r2SCAN shifted to the HSE06 gap gives Ra$_{2}$GdTaO$_{6}$ in Fm-3m, no. 225 a n$_{∞}$ of 2.03, an electronic dielectric constant of 4.14, a real refractive index (589 nm) of 2.07, an Abbe number of 38, a photon energy hν at the 1 per micron onset of direct absorption of 4.97 eV and a computed onset–gap separation (E$_{onset}$ − E$_{gap}$) of 0.02 eV.

r2SCAN+U shifted to the HSE06 gap gives CaTi$_{2}$O$_{4}$ in Pmmn, no. 59 a n$_{∞}$ of 2.14, an electronic dielectric constant of 4.57, a real refractive index (589 nm) of 2.38, a Δn (long-wavelength limit) of 0.258, a Δn at 589 nm of 0.538 and a photon energy hν at the 1 per micron onset of direct absorption of 2.29 eV.

r2SCAN shifted to the HSE06 gap gives L-Mg$_{2}$NF a n$_{∞}$ of 1.82, an electronic dielectric constant of 3.30, a real refractive index (589 nm) of 1.86, a Δn (long-wavelength limit) of 0.035, a Δn at 589 nm of 0.043 and an Abbe number of 27.

r2SCAN+rVV10 shifted to the HSE06 gap gives zinc phosphorus trisulfide in R-3, no. 148 a n$_{∞}$ of 2.51, an electronic dielectric constant of 6.28, a real refractive index (589 nm) of 2.63, a Δn (long-wavelength limit) of 0.339, a Δn at 589 nm of 0.402 and an Abbe number of 17.

r2SCAN shifted to the HSE06 gap gives lanthanum oxyhydroxide in P2$_{1}$/m, no. 11 a n$_{∞}$ of 1.86, an electronic dielectric constant of 3.46, a real refractive index (589 nm) of 1.89, a Δn (long-wavelength limit) of 0.045, a Δn at 589 nm of 0.047 and an Abbe number of 43. Measurements on it find a refractive index of 1.798 (at 589 nm, mean index, hydrothermally grown) and a size of the birefringence of 0.006 (at 589 nm).

r2SCAN+rVV10 shifted to the HSE06 gap predicts that ordered W$_{0.75}$Mo$_{0.25}$TeSe in P3m1, no. 156 has a n$_{∞}$ of 3.72, an electronic dielectric constant of 13.8, a real refractive index (589 nm) of 4.35, a Δn (long-wavelength limit) of 0.762, a Δn at 589 nm of 1.078 and a photon energy hν at the 1 per micron onset of direct absorption of 1.55 eV.

r2SCAN+U shifted to the HSE06 gap predicts that La2ZnVO6 in P21/c has a n$_{∞}$ of 2.17, an electronic dielectric constant of 4.73, a real refractive index (589 nm) of 2.23, a Δn (long-wavelength limit) of 0.090, a Δn at 589 nm of 0.104 and an Abbe number of 27.

r2SCAN shifted to the HSE06 gap gives KLa(NH$_{2}$)$_{4}$ in C2/c, no. 15 a n$_{∞}$ of 1.65, an electronic dielectric constant of 2.73, a real refractive index (589 nm) of 1.68, a Δn (long-wavelength limit) of 0.035, a Δn at 589 nm of 0.045 and an Abbe number of 31.

r2SCAN shifted to the HSE06 gap predicts that CaTiWO$_{6}$ in P-31c, no. 163 has a n$_{∞}$ of 2.11, an electronic dielectric constant of 4.47, a real refractive index (589 nm) of 2.18, a Δn (long-wavelength limit) of 0.162, a Δn at 589 nm of 0.183 and an Abbe number of 24.

r2SCAN+U shifted to the HSE06 gap predicts that AgFe(SO$_{4}$)$_{2}$ in C2/m, no. 12 has a n$_{∞}$ of 1.80, an electronic dielectric constant of 3.24, a real refractive index (589 nm) of 1.88, a Δn (long-wavelength limit) of 0.041, a Δn at 589 nm of 0.088 and a photon energy hν at the 1 per micron onset of direct absorption of 2.59 eV.

r2SCAN+rVV10 shifted to the HSE06 gap gives KLi$_{2}$BiCl$_{6}$ in R-3, no. 148 a n$_{∞}$ of 1.78, an electronic dielectric constant of 3.18, a real refractive index (589 nm) of 1.83, a Δn (long-wavelength limit) of 0.047, a Δn at 589 nm of 0.053 and an Abbe number of 24.

r2SCAN+rVV10 shifted to the HSE06 gap gives SrIn2P2 in P21/m a n$_{∞}$ of 3.24, an electronic dielectric constant of 10.5, a real refractive index (589 nm) of 3.92, a Δn (long-wavelength limit) of 0.095, a Δn at 589 nm of 0.159 and a photon energy hν at the 1 per micron onset of direct absorption of 1.62 eV.

r2SCAN shifted to the HSE06 gap gives SrMg$_{2}$S$_{3}$ in P-3m1, no. 164 a n$_{∞}$ of 2.21, an electronic dielectric constant of 4.90, a real refractive index (589 nm) of 2.30, a Δn (long-wavelength limit) of 0.016, a Δn at 589 nm of 0.022 and an Abbe number of 20.

r2SCAN+U shifted to the HSE06 gap predicts that MnFe$_{2}$Sb$_{2}$(PO$_{4}$)$_{6}$ in R-3, no. 148 has a n$_{∞}$ of 1.71, an electronic dielectric constant of 2.92, a real refractive index (589 nm) of 1.74, a Δn (long-wavelength limit) of 0.012, a Δn at 589 nm of 0.014 and an Abbe number of 33.

r2SCAN shifted to the HSE06 gap gives Bi$_{2}$BrF$_{5}$ in Immm, no. 71 a n$_{∞}$ of 2.01, an electronic dielectric constant of 4.04, a real refractive index (589 nm) of 2.07, a Δn (long-wavelength limit) of 0.268, a Δn at 589 nm of 0.319 and an Abbe number of 23.

r2SCAN shifted to the HSE06 gap predicts that HoAuO$_{3}$ in P2$_{1}$/m, no. 11 has a n$_{∞}$ of 2.33, an electronic dielectric constant of 5.42, a real refractive index (589 nm) of 2.43, a Δn (long-wavelength limit) of 0.339, a Δn at 589 nm of 0.382 and a photon energy hν at the 1 per micron onset of direct absorption of 3.02 eV.

r2SCAN+rVV10 shifted to the HSE06 gap predicts that SrCaNI in R3m, no. 160 has a n$_{∞}$ of 2.23, an electronic dielectric constant of 4.96, a real refractive index (589 nm) of 2.35, a Δn (long-wavelength limit) of 0.055, a Δn at 589 nm of 0.066 and an Abbe number of 13.

r2SCAN shifted to the HSE06 gap predicts that Tl$_{5}$AtF$_{8}$ in I-4, no. 82 has a n$_{∞}$ of 1.93, an electronic dielectric constant of 3.71, a real refractive index (589 nm) of 1.99, a Δn (long-wavelength limit) of 0.068, a Δn at 589 nm of 0.075 and an Abbe number of 19.

r2SCAN+rVV10 shifted to the HSE06 gap gives C$_{22}$H$_{32}$MnN$_{12}$O$_{10}$ in P-1, no. 2 a n$_{∞}$ of 1.70, an electronic dielectric constant of 2.88, a real refractive index (589 nm) of 1.73, a Δn (long-wavelength limit) of 0.366, a Δn at 589 nm of 0.398 and an Abbe number of 33.

r2SCAN+rVV10 shifted to the HSE06 gap gives Rb$_{2}$PuBr$_{4}$Cl$_{2}$ in C2/m, no. 12 a n$_{∞}$ of 1.85, an electronic dielectric constant of 3.42, a real refractive index (589 nm) of 1.93, a Δn (long-wavelength limit) of 0.056, a Δn at 589 nm of 0.093 and a photon energy hν at the 1 per micron onset of direct absorption of 2.36 eV.

r2SCAN+U shifted to the HSE06 gap gives CsUMoO$_{6}$ in Imma, no. 74 a n$_{∞}$ of 2.41, an electronic dielectric constant of 5.79, a real refractive index (589 nm) of 2.66, a Δn (long-wavelength limit) of 0.163, a Δn at 589 nm of 0.467 and a photon energy hν at the 1 per micron onset of direct absorption of 1.06 eV.

r2SCAN shifted to the HSE06 gap predicts that MgZrIrIn in F-43m has a n$_{∞}$ of 4.18, an electronic dielectric constant of 17.4, a real refractive index (589 nm) of 6.68, a photon energy hν at the 1 per micron onset of direct absorption of 1.89 eV, a computed onset–gap separation (E$_{onset}$ − E$_{gap}$) of 0.78 eV and a photon energy hν at the 10 per micron onset of direct absorption of 2.11 eV.

r2SCAN+rVV10 shifted to the HSE06 gap gives TaOBr$_{2}$ in C2/m, no. 12 a n$_{∞}$ of 2.32, an electronic dielectric constant of 5.38, a real refractive index (589 nm) of 2.50, a Δn (long-wavelength limit) of 0.351, a Δn at 589 nm of 0.496 and a photon energy hν at the 1 per micron onset of direct absorption of 2.16 eV.

r2SCAN+U shifted to the HSE06 gap predicts that RbBa2Mn2F11 in I4/mmm has a n$_{∞}$ of 1.50, an electronic dielectric constant of 2.25, a real refractive index (589 nm) of 1.51, a Δn (long-wavelength limit) of 0.048, a Δn at 589 nm of 0.051 and an Abbe number of 55.

r2SCAN shifted to the HSE06 gap predicts that LiB$_{6}$O$_{9}$F in Pna2$_{1}$, no. 33 has a n$_{∞}$ of 1.52, an electronic dielectric constant of 2.30, a real refractive index (589 nm) of 1.53, a Δn (long-wavelength limit) of 0.053, a Δn at 589 nm of 0.054 and an Abbe number of 85.

r2SCAN+rVV10 shifted to the HSE06 gap gives Cs$_{8}$H$_{5}$F$_{3}$ in R-3m, no. 166 a n$_{∞}$ of 1.65, an electronic dielectric constant of 2.72, a real refractive index (589 nm) of 1.68, a Δn (long-wavelength limit) of 0.003, a Δn at 589 nm of 0.003 and an Abbe number of 23.

r2SCAN shifted to the HSE06 gap predicts that BaO2 in C2/c has a n$_{∞}$ of 1.85, an electronic dielectric constant of 3.41, a real refractive index (589 nm) of 1.87, a Δn (long-wavelength limit) of 0.078, a Δn at 589 nm of 0.079 and an Abbe number of 43. As measured, BaO2 (I4/mmm) has a refractive index of 1.775 (at 589 nm, middle principal value).

r2SCAN shifted to the HSE06 gap predicts that Na$_{2}$PdS$_{2}$ in Immm, no. 71 has a n$_{∞}$ of 2.46, an electronic dielectric constant of 6.06, a real refractive index (589 nm) of 2.79, a Δn (long-wavelength limit) of 0.780, a Δn at 589 nm of 1.099 and a photon energy hν at the 1 per micron onset of direct absorption of 2.43 eV.

r2SCAN shifted to the HSE06 gap predicts that trisodium phosphate in Pmn2$_{1}$, no. 31 has a n$_{∞}$ of 1.48, an electronic dielectric constant of 2.18, a real refractive index (589 nm) of 1.49, a Δn (long-wavelength limit) of 0.003, a Δn at 589 nm of 0.003 and an Abbe number of 67. As measured, Na3PO4 (P-421c) has a refractive index of 1.493 (at 589 nm, least principal value).

r2SCAN+rVV10 shifted to the HSE06 gap gives BaCaCdSe$_{3}$ in Cmcm, no. 63 a n$_{∞}$ of 2.38, an electronic dielectric constant of 5.67, a real refractive index (589 nm) of 2.53, a Δn (long-wavelength limit) of 0.011, a Δn at 589 nm of 0.009 and a photon energy hν at the 1 per micron onset of direct absorption of 2.80 eV.

r2SCAN shifted to the HSE06 gap predicts that AgMnPuO6 in P-31c has a n$_{∞}$ of 3.01, an electronic dielectric constant of 9.06, a real refractive index (589 nm) of 2.94, a Δn (long-wavelength limit) of 0.320, a Δn at 589 nm of 0.601 and a photon energy hν at the 1 per micron onset of direct absorption of 1.23 eV.

r2SCAN+U shifted to the HSE06 gap predicts that MgCo$_{2}$(PO$_{4}$)$_{2}$F$_{2}$ in P-1, no. 2 has a n$_{∞}$ of 1.92, an electronic dielectric constant of 3.67, a real refractive index (589 nm) of 2.14, a Δn (long-wavelength limit) of 0.280, a Δn at 589 nm of 0.518 and a photon energy hν at the 1 per micron onset of direct absorption of 2.44 eV.